At the PBEsol level, LaSbP2 in Cm (remark: without LO-TO splitting) shows a highest zone-center phonon of 317 cm⁻¹. At the PET-OMat-S (machine-learned potential) level, Mg5Rh4In in P4/mmm (remark: without LO-TO splitting) shows a highest zone-center phonon of 319 cm⁻¹. According to PBEsol, Mo2PtC in P-3m1 (remark: without LO-TO splitting) has a highest zone-center phonon of 684 cm⁻¹. According to PBEsol, HfGeO4 in P21212 (remark: without LO-TO splitting) has a highest zone-center phonon of 770 cm⁻¹. According to PBEsol, CaPdPtGe2 in P4/nmm (remark: without LO-TO splitting) has a highest zone-center phonon of 230 cm⁻¹. At the PBEsol level, MgLaPt in P4/nmm (remark: without LO-TO splitting) shows a highest zone-center phonon of 293 cm⁻¹. At the PBEsol level, Y2MnAsO8 in I-4m2 (remark: without LO-TO splitting) shows a highest zone-center phonon of 865 cm⁻¹. At the PBEsol level, Cs2Ge3Te5 in C2/m (remark: without LO-TO splitting) shows a highest zone-center phonon of 200 cm⁻¹. At the PBEsol level, Mn2Rh6B in Fm-3m (remark: without LO-TO splitting) shows a highest zone-center phonon of 672 cm⁻¹. At the PBEsol level, In3Se4 in C2/m (remark: without LO-TO splitting) shows a highest zone-center phonon of 190 cm⁻¹. At the PBEsol level, LaScNi2Si2 in P-3m1 (remark: without LO-TO splitting) shows a highest zone-center phonon of 345 cm⁻¹. At the PBEsol level, IrRhNi2 in I-4m2 (remark: without LO-TO splitting) shows a highest zone-center phonon of 262 cm⁻¹. At the MACE-MPA-0 (machine-learned potential) level, Mg2ZrO4 in C2/m (remark: without LO-TO splitting) shows a highest zone-center phonon of 672 cm⁻¹. According to PBEsol, ordered Hf0.5Ti0.5TaGe in I4mm (remark: without LO-TO splitting) has a highest zone-center phonon of 254 cm⁻¹. According to PET-OMAD-S (machine-learned potential), Sc4HfRu in P4/mmm (remark: without LO-TO splitting) has a highest zone-center phonon of 264 cm⁻¹. At the MACE-MPA-0 (machine-learned potential) level, SrCuMnTe3 in P21/m (remark: without LO-TO splitting) shows a highest zone-center phonon of 173 cm⁻¹.